Calculated properties

r²SCAN+rVV10 predicts that the band of the wag of SiH2 bonded to C and Ge (mixed with the rock of CH3 bonded to Si; one mode per cell) at the reacting site after the step SiH3CH3(g) → SiH2CH3* + H* (at neighbouring atoms of two dimers in one row (bare Ge and bare Ge)) on clean Si(001)-2×1 (2.4 nm² cell) (remark: the product may have lower forms) has a share of the named motion in the band of 46 %.